Si(001)/SiO₂ interface, model 2, Si dangling bond (backed by three Si, a model of the Pb1 centre) near the interface, 1.1 Å into the Si from interface 2, total charge -1, reaction: Si-H → H in one of that atom's back bonds; r2SCAN meta-GGA (remark: one path at one site in one model; the bonds that change differ from those named; the same calculation in HSE06 missed its lab check); energy of the final state relative to the neutral passivated site alone and an electron at the conduction edge of Si: 1.79 eV